Simulation summary

Task: estimate the r2SCAN+rVV10 result for the cadmium(0001)/Mo-terminated dimolybdenum boride (001) (CuAl2 structure) interface.
Answer: interfacial cleavage energy 2.71 J/m² and interfacial spacing d 2.37 angstrom

Task: estimate the r2SCAN+rVV10 with HSE06 band edges result for the tetragonal lead titanate (100)/cubic rubidium auride (110) heterojunction.
Answer: band offset VBM(PbTiO3) − VBM(RbAu) -2.34 eV and band offset CBM(PbTiO3) − CBM(RbAu) 0.33 eV

Task: estimate the r2SCAN+rVV10 result for Fd-3m ZnGa2O4(110) on F-43m GaAs(110).
Answer: work of separation (WoS) 1.19 J/m², minimum distance across the interface d_min 1.94 angstrom and dipole potential step across the interface 0.14 eV

Task: estimate the r2SCAN+rVV10 result for rhombohedral indium fluoride (0001) covered by cubic carbon(111).
Answer: minimum distance across the interface d_min 1.39 angstrom

Task: estimate the r2SCAN+rVV10 result for cubic tantalum nitride (100) covered by hexagonal tantalum disulfide (0001).
Answer: work of separation (WoS) 1.79 J/m², minimum distance across the interface d_min 2.56 angstrom and work function of TaS2 minus that of TaN 3.02 eV

Task: estimate the r²SCAN result for crystalline Zr3YC4 on amorphous HfO2 with 2 O/nm² between them (remark: a learned potential made the glass; this method failed its lab check).
Answer: metal gate effective work function 3.492 eV

Task: estimate the r2SCAN+rVV10 with HSE06 band edges result for Pnma Sr2Ge(001) on P41212 SiO2(101).
Answer: band offset VBM(Sr2Ge) − VBM(SiO2) 5.73 eV and band offset CBM(Sr2Ge) − CBM(SiO2) -1.05 eV

Q: What does r2SCAN+rVV10 give for titanium dioxide (101) (I41/amd) covered by orthorhombic K2PtS2(001)?
A: The work of separation (WoS) is 0.48 J/m², the minimum distance across the interface d_min is 2.63 angstrom and the dipole potential step across the interface is -2.83 eV.